Relaxed structures from a DFT study of these cases:
- HfCl4 adsorbed on a full inhibitor layer of aniline (bound by aniline → C6H6N* + H*; 2.7 per nm²) on bare amorphous Al2O3
- the reaction [C6H6N]* + HfCl4 → Cl* + [C6H6N]HfCl3 at a full inhibitor layer of aniline (bound by aniline → C6H6N* + H*; 2.7 per nm²) on bare amorphous Al2O3
- the reaction HfCl4 → HfCl3* + Cl* at a full inhibitor layer of aniline (bound by aniline → C6H6N* + H*; 2.7 per nm²) on bare amorphous Al2O3
- HfCl4 adsorbed on a full inhibitor layer of aniline (bound by aniline → C6H6N* + H*; 2.7 per nm²), less one molecule per cell, on bare amorphous Al2O3
- the reaction HfCl4 → HfCl3* + Cl* at a full inhibitor layer of aniline (bound by aniline → C6H6N* + H*; 2.7 per nm²), less one molecule per cell, on bare amorphous Al2O3
- the reaction [C6H6N]* + HfCl4 → Cl* + [C6H6N]HfCl3 at a full inhibitor layer of aniline (bound by aniline → C6H6N* + H*; 2.7 per nm²), less one molecule per cell, on bare amorphous Al2O3

They can include metastable forms and reference structures, such as a clean host or a free molecule. Learned potentials proposed many of the starting structures, and made any amorphous part.

A slab (Al36C12Cl4H20HfN2O57), relaxed in r2SCAN+rVV10 with the first 52 atoms held:
132
Lattice="10.3634 0 0 -0.0736 10.699 0 0 0 27.5" pbc="T T F"
H 0.559 4.656 6
H 9.607 0.713 6.199
H 5.632 10.403 6.731
O 0.467 5.129 6.829
O 9.748 10.666 6.761
H 9.216 6.821 7.071
O 5.081 10.394 7.52
H 5.85 3.325 7.611
H 1.074 0.032 7.696
O 8.667 6.339 7.703
O 9.895 2.857 7.856
O 7.309 9.059 7.923
O 7.394 1.112 8.008
O 5.21 2.731 8.013
O 2.407 3.369 8.13
Al 9.449 4.684 8.081
Al 1.776 5.05 8.104
O 2.843 6.349 8.106
Al 8.641 10.293 8.097
O 1.708 0.529 8.281
Al 1.059 2.227 8.485
Al 5.694 1.061 8.626
O 7.882 4.029 8.639
O 9.609 8.793 8.656
Al 8.473 2.212 8.85
Al 5.698 9.097 8.78
Al 8.071 7.672 8.858
O 3.776 9.044 9.201
Al 3.864 3.176 9.336
O 0.419 4.942 9.326
O 9.387 0.712 9.424
Al 3.141 7.388 9.432
O 4.031 1.361 9.509
O 6.329 7.542 9.528
Al 2.936 10.63 9.5
O 5.972 10.427 9.972
Al 6.879 4.149 10.114
O 0.801 2.328 10.245
O 5.134 4.168 10.174
Al 10.305 8.272 10.16
O 1.593 7.613 10.329
O 9.011 7.104 10.36
O 7.605 2.534 10.503
O 2.728 4.054 10.619
Al 0.226 0.58 10.739
O 4.096 6.629 10.674
Al 0.954 4.024 10.781
O 1.936 10.629 10.955
O 7.274 5.504 11.122
Al 5.875 6.843 11.183
O 9.971 9.604 11.252
Al 4.009 4.947 11.604
Al 8.922 5.972 11.729
Al 5.896 10.164 11.684
O 10.01 4.454 11.92
Al 1.918 7.221 12.016
Al 8.101 1.77 12.063
O 9.82 1.345 12.239
O 6.327 8.424 12.174
O 7.106 0.466 12.465
O 0.147 7.289 12.529
O 2.429 5.661 12.608
O 5.241 5.907 12.586
O 4.392 10.578 12.579
Al 2.534 10.4 12.68
O 4.526 3.485 12.757
O 2.715 8.546 12.802
Al 10.062 9.034 12.882
O 2.202 1.463 13.366
O 7.807 2.948 13.497
O 8.643 5.789 13.531
O 0.86 10.118 13.582
Al 9.513 4.207 13.681
Al 0.334 1.085 13.794
Al 5.99 3.246 13.797
Al 7.043 8.443 13.824
Al 3.449 2.59 13.857
O 8.803 8.518 13.96
Al 5.181 6.082 14.281
Al 4.89 10.695 14.323
Al 2.176 5.724 14.385
O 5.016 1.809 14.507
O 10.295 2.743 14.545
Al 9.945 6.846 14.451
O 0.457 5.114 14.649
Al 2.814 8.299 14.598
O 6.444 9.875 14.736
O 2.743 3.978 14.773
O 3.653 6.693 14.842
O 6.509 7.099 14.784
O 1.296 7.397 14.822
O 9.206 0.633 14.918
O 6.022 4.629 14.88
O 3.566 9.794 14.989
Al 8.697 2.27 15.505
Al 7.384 5.718 15.636
O 8.453 4.129 15.728
Al 7.838 10.424 15.726
H 6.354 1.622 15.796
O 8.955 6.662 15.947
Hf 1.246 3.561 16.049
H 0.362 9.896 16.309
N 7.186 1.428 16.36
H 8.732 7.513 16.392
Cl 2.521 1.617 16.539
H 8.888 4.341 16.571
N 8.244 9.182 16.998
H 5.251 3.096 17.061
C 0.287 9.471 17.304
Cl 9.894 2.453 17.543
Cl 1.695 5.294 17.549
H 7.44 8.805 17.493
C 6.743 1.697 17.717
Cl 6.628 5.878 17.667
H 2.39 9.604 17.66
C 9.4 9.083 17.8
C 5.688 2.583 17.911
C 1.433 9.293 18.067
H 8.159 0.389 18.683
C 7.329 1.07 18.813
C 9.333 8.519 19.08
C 5.21 2.832 19.189
H 4.394 3.532 19.321
C 1.362 8.73 19.335
H 8.372 8.196 19.466
C 0.122 8.345 19.834
H 2.26 8.587 19.922
C 6.849 1.33 20.091
C 5.786 2.203 20.285
H 0.047 7.899 20.818
H 7.315 0.839 20.937
H 5.414 2.397 21.284

A slab (Al36C6ClH14NO57), relaxed in r2SCAN+rVV10 with the first 52 atoms held:
115
Lattice="10.3634 0 0 -0.0736 10.699 0 0 0 27.5" pbc="T T F"
H 0.559 4.656 6
H 9.607 0.713 6.199
H 5.632 10.403 6.731
O 0.467 5.129 6.829
O 9.748 10.666 6.761
H 9.216 6.821 7.071
O 5.081 10.394 7.52
H 5.85 3.325 7.611
H 1.074 0.032 7.696
O 8.667 6.339 7.703
O 9.895 2.857 7.856
O 7.309 9.059 7.923
O 7.394 1.112 8.008
O 5.21 2.731 8.013
O 2.407 3.369 8.13
Al 9.449 4.684 8.081
Al 1.776 5.05 8.104
O 2.843 6.349 8.106
Al 8.641 10.293 8.097
O 1.708 0.529 8.281
Al 1.059 2.227 8.485
Al 5.694 1.061 8.626
O 7.882 4.029 8.639
O 9.609 8.793 8.656
Al 8.473 2.212 8.85
Al 5.698 9.097 8.78
Al 8.071 7.672 8.858
O 3.776 9.044 9.201
Al 3.864 3.176 9.336
O 0.419 4.942 9.326
O 9.387 0.712 9.424
Al 3.141 7.388 9.432
O 4.031 1.361 9.509
O 6.329 7.542 9.528
Al 2.936 10.63 9.5
O 5.972 10.427 9.972
Al 6.879 4.149 10.114
O 0.801 2.328 10.245
O 5.134 4.168 10.174
Al 10.305 8.272 10.16
O 1.593 7.613 10.329
O 9.011 7.104 10.36
O 7.605 2.534 10.503
O 2.728 4.054 10.619
Al 0.226 0.58 10.739
O 4.096 6.629 10.674
Al 0.954 4.024 10.781
O 1.936 10.629 10.955
O 7.274 5.504 11.122
Al 5.875 6.843 11.183
O 9.971 9.604 11.252
Al 4.009 4.947 11.604
Al 8.891 5.984 11.725
Al 5.881 10.132 11.675
O 10.13 4.638 11.912
Al 8.056 1.702 12.031
Al 1.929 7.243 12.071
O 9.79 1.374 12.172
O 6.304 8.407 12.184
O 7.243 0.262 12.406
O 2.474 5.661 12.639
O 5.231 5.926 12.613
O 4.414 10.603 12.604
O 4.499 3.478 12.734
O 0.199 7.396 12.683
Al 2.529 10.435 12.688
O 2.701 8.57 12.895
Al 10.063 9.136 12.913
O 2.222 1.514 13.35
O 7.547 2.763 13.473
O 8.629 5.732 13.524
O 0.856 10.261 13.507
Al 0.38 1.253 13.709
Al 10.013 4.534 13.698
Al 5.872 3.259 13.838
Al 7.045 8.583 13.818
Al 3.406 2.647 13.9
O 8.8 8.631 14.027
O 10.236 2.92 14.254
Al 5.131 6.177 14.307
Al 4.955 0.066 14.359
Al 2.367 5.449 14.437
O 4.948 1.849 14.59
O 0.631 5.577 14.678
O 6.527 7.167 14.74
Al 10.152 7.194 14.693
Al 2.725 8.42 14.726
O 6.477 10.007 14.777
O 9.279 0.789 14.854
O 2.906 3.919 14.916
O 6.076 4.719 14.856
O 3.557 6.744 14.899
Al 8.603 2.469 14.952
Al 7.624 5.715 15.023
O 3.6 9.866 15.06
O 1.127 8.098 15.261
O 8.53 4.192 15.654
Al 7.897 10.646 15.667
O 8.881 6.7 15.955
H 6.359 1.835 16.105
N 7.349 1.677 16.289
H 9.16 4.407 16.352
H 8.596 7.469 16.481
Cl 8.354 9.419 17.355
H 9.714 1.549 17.541
C 7.654 2.189 17.588
H 5.675 2.949 17.923
C 8.952 2.092 18.093
C 6.681 2.863 18.323
C 9.266 2.667 19.319
C 7.001 3.429 19.549
H 10.277 2.584 19.7
C 8.295 3.34 20.05
H 6.235 3.95 20.111
H 8.543 3.788 21.004
